| Formula | Space group | System | Method | Remark | A_iso(¹⁷⁷Hf) [MHz] | Axial part (A∥ − A_iso)/2 of the ¹⁷⁷Hf hyperfine tensor [MHz] |
|---|---|---|---|---|---|---|
| monoclinic HfO2 | P2_1/c, no. 14 | complex of an interstitial H atom and a substitutional Zr impurity at the Hf site (H_i–Zr_Hf), charge 0, spin 1/2, about C1 symmetry, nucleus: Hf with 7 O at 2.05 to 2.25 Å, 3.34 Å from the atom with the most spin | HSE06 | hardly checked against measurements for such a metal; this charge is never the stable one; the isotropic part lacks core polarization | 14.3 | -0.54 |